- scandium tungsten carbide ScWC₂ (space group R3̄m, No. 166): DFT (r2SCAN) elastic shear modulus 196 GPa, E 474 GPa
- intermetallic Sc₂Ta₂W₃Re₂ (space group I4/mmm, No. 139): r2SCAN+rVV10 atomic volume 17.4 A^3/atom